Crystal  Space group  System  Theory  Remark  Isotropic hyperfine coupling constant of ¹⁷⁷Hf [MHz]  b(¹⁷⁷Hf) in A∥ = a + 2b [MHz]
monoclinic hafnium oxide  P21/c  complex formed by Hf-site Al and an interstitial H atom, charge -1, spin 1/2, about C1 symmetry, nucleus: Hf with 7 O at 2.05 to 2.24 Å, 3.43 Å from the atom with the most spin  r2SCAN on HSE06 geometries  hardly checked against measurements for such a metal; this charge is never the stable one; the orbital term is left out, and may be large; the isotropic part lacks core polarization  15.3  -0.99